[LAK] trigonal GeSi10C [P3m1, #156]: ΔEf = 0.19 eV atom⁻¹